DFT results

Compound  Space group  Functional  Remark  Result
Ga<sub>5</sub>InP<sub>6</sub>  P31m  r2SCAN  -  harmonic mean of the directional hole effective masses 0.273 m0
Be<sub>2</sub>Ge<sub>2</sub>P<sub>3</sub>Sb  C2  TASK  -  harmonic mean of the directional hole effective masses 0.209 m0
CsAuSe2O8  P-1  TASK  -  harmonic mean of the directional hole effective masses 2.873 m0
Sb<sub>4</sub>Se<sub>4</sub>TeS  P2/m  r²SCAN+D3(BJ)  doubtful: the gap is so narrow that the bands may be inverted  harmonic mean of the directional hole effective masses 0.190 m0
Sc<sub>2</sub>SrBaTe<sub>6</sub>  Cm  r2SCAN  doubtful  harmonic mean of the directional hole effective masses 0.573 m0
VNiCoSi<sub>3</sub>  I2<sub>1</sub>2<sub>1</sub>2<sub>1</sub>  r2SCAN  doubtful: the gap is so narrow that the bands may be inverted  harmonic mean of the directional hole effective masses 0.417 m0
Al<sub>3</sub>P<sub>2</sub>As  Imm2  MVS  -  harmonic mean of the directional hole effective masses 0.405 m0
Bi<sub>3</sub>ScSe<sub>6</sub>  R3m  rVV10  -  harmonic mean of the directional hole effective masses 0.316 m0
Ga<sub>2</sub>InTe<sub>2</sub>Se  Cm  r²SCAN+D3(BJ)  -  harmonic mean of the directional hole effective masses 0.622 m0
Hg3PbS3Te  Pmn21  PBEsol  -  harmonic mean of the directional hole effective masses 0.568 m0; Voigt–Reuss–Hill shear modulus 8.51 GPa; Young's modulus E in the Hill approximation 23.34 GPa; Poisson's ratio (Hill) 0.372; aggregate compressional wave velocity V<sub>P</sub> 2.294 km s⁻¹
Ba2Sc2Ag2S4TeSe  Amm2  r²SCAN+D3(BJ)  doubtful  harmonic mean of the directional hole effective masses 0.612 m0
Ca2OS  R-3m  LAK  -  harmonic mean of the directional hole effective masses 0.676 m0
TiSiO4  Pnc2  optB86b-vdW  -  harmonic mean of the directional hole effective masses 1.470 m0
YRb<sub>3</sub>I<sub>6</sub>  R-3  HSE06  doubtful  harmonic mean of the directional hole effective masses 1.030 m0
NbCrSr<sub>2</sub>O<sub>6</sub>  C2/m  r²SCAN+rVV10  not the ground state; doubtful  harmonic mean of the directional hole effective masses 2.892 m0
magnesium boronitride (Mg<sub>3</sub>BN<sub>3</sub>)  P4/mmm  MS1  doubtful  harmonic mean of the directional hole effective masses 0.833 m0
BiAuLiCs  Ama2  r2SCAN  doubtful  harmonic mean of the directional hole effective masses 0.156 m0
AlGaAu<sub>2</sub>O<sub>4</sub>  Pmma  r²SCAN+D3(BJ)-ATM  -  harmonic mean of the directional hole effective masses 0.647 m0
NaAgNb6O16  C2  PBEsol  doubtful  harmonic mean of the directional hole effective masses 2.909 m0
Ga<sub>2</sub>B<sub>2</sub>AsPSb<sub>2</sub>  C2  MS-PBEl  -  harmonic mean of the directional hole effective masses 0.171 m0; GaBPSb–GaBAsSb mixing energy (I212121 endmembers as reference) -3.671 meV/atom
SrTa2S6  P-31m  PBEsol  -  harmonic mean of the directional hole effective masses 0.609 m0; Voigt–Reuss–Hill shear modulus 13.27 GPa; Young's modulus E in the Hill approximation 36.15 GPa; c<sub>11</sub> 93.51 GPa; c<sub>12</sub> 53.44 GPa; c<sub>13</sub> 35.53 GPa
PbSiS4  I-4, tetragonal  TASK  -  harmonic mean of the directional hole effective masses 0.828 m0
Al3P2N  P-4m2  HSE06  doubtful  harmonic mean of the directional hole effective masses 0.540 m0
CdK<sub>4</sub>N<sub>2</sub>  R-3m  PBEsol  doubtful  harmonic mean of the directional hole effective masses 3.626 m0